DFT results

Formula & System & Functional & Remark & Result \\
\hline
hydrogenated amorphous silicon carbonitride (SiCN:H) with 39% H (modelled as Si36N22C28H54) & reaction Si-H + NH3 → Si-NH2 + H2 of one molecule with one Si-H bond, at one 1.49 Å bond picked for a low product, with the attacked Si bonded to 1 H, 2 N and 1 C, and the leaving H to 1 Si, at the transition state & r2SCAN+rVV10 & the glass is a bond-switching model; other bonds change too & Bader effective charge of the Si being attacked 3.00 e; atoms-in-molecules (AIM) net charge of the leaving hydrogen -0.60 e; atoms-in-molecules (AIM) net charge of the molecule's nitrogen -1.48 e; Bader charge of the transferred hydrogen 0.43 e \\
organosilicate glass (SiCOH) with two methyl groups to three Si (modelled as Si27C18O45H54) & reaction Si-CH3 + HCl → Si-Cl + CH4 of one molecule with one Si-CH3 bond, at one 1.85 Å bond picked as typical, with the attacked Si bonded to 3 O and 1 C, and the leaving C to 3 H and 1 Si at angles of 108°, 112° and 113° to the bond, at the transition state & r2SCAN+rVV10 & the glass is a bond-switching model & Bader effective charge of the Si being attacked 3.19 e; atoms-in-molecules (AIM) net charge of the leaving carbon -0.55 e; atoms-in-molecules (AIM) net charge of the molecule's chlorine -0.81 e; Bader charge of the transferred hydrogen 0.12 e \\
hydrogenated amorphous silicon carbide (SiC:H) with 42% H (modelled as Si40C44H60) & reaction Si-CH3 + H2 → Si-H + CH4 of one molecule with one Si-CH3 bond, at one 1.88 Å bond picked as typical, with the attacked Si bonded to 4 C, and the leaving C to 3 H and 1 Si at angles of 106°, 108° and 120° to the bond, in the product & r2SCAN+rVV10 & the glass is a bond-switching model & Bader effective charge of the Si being attacked 2.75 e; q$_{Bader}$(attacking H of the molecule) -0.67 e \\